Task: estimate the MACE-MPA-0 (machine-learned potential) result for Hg2SeTe (P-4m2, tetragonal) (P-4m2 order with 67% unlike pairs).
Answer: total energy minus that of the P-4m2 configuration in which 33% of pairs are unlike 0.479 meV/atom

Q: What does HSE06 give for Pu2SOF2 (P-4m2, tetragonal) (P-4m2 order with 67% unlike pairs) (remark: doubtful: it includes the strain energy of another functional's geometry)?
A: The total energy minus that of the P-4m2 configuration in which 33% of pairs are unlike is -117.8 meV/atom.